Calculated properties

The ligand transfer F* + BBr3 → Br* + BFBr2, which hands Br to a top Si atom (originally bonded to 3 O and 1 F) on a-SiO2 with 4.1 F/nm² (1.45 nm² surface cell) was studied in ωB97M-V//r2SCAN+rVV10 (remark: not checked against measurements; one patch of a glass that a learned potential made; the surface is metastable, as it has a lower form), where its energy of adsorption before the reaction step (negative if bound) equals -0.56 eV, its overall reaction energy, separated reactants to separated products equals -0.09 eV, its ΔE_rxn (separated reactants → adsorbed products, before desorption) equals -0.52 eV and its desorption energy (E_des) of the gas-phase product equals 0.44 eV. Within HSE06-D3(BJ)//r2SCAN+rVV10, the reaction SiCl4(g) → SiCl3* + Cl* (dissociative adsorption; the two halves go to neighbouring atoms of two dimers in one row) at whichever two nearby dimer atoms give the lowest path (bare Ge and bare Ge) on bare Ge(001)-2×1 surface (2.56 nm² surface cell) (remark: not checked against measurements) is found to have an energy of adsorption before reaction, with negative values for bound states of -0.62 eV, an overall reaction energy, from the separated reactants to the product of -1.75 eV and a product energy referenced to the separated reactants, at the energetically preferred site found of -1.99 eV.